r²SCAN run on Li3OsO4 [C2/m], (010) surface, 5.8 Å film (remark: not the ground state) finished: E_surf = 1.24 J/m²
PBEsol run on RbNaCdO2(001) surface [C2/c], 9.6 Å thick film finished: E_surf = 0.46 J/m²
r²SCAN run on BaCu2Si(10-10) surface [P63/mmc], 10.7 Å thick film finished: E_surf = 1.09 J/m²
PET-OMat-S (machine-learned potential) run on ScZrRh2(110) surface [Fm-3m], 11.4 Å thick film finished: E_surf = 1.34 J/m²